ordered Na$_{0.875}$Li$_{0.125}$ [P4/mmm] was studied in r2SCAN meta-GGA, where its bulk modulus equals 8 GPa.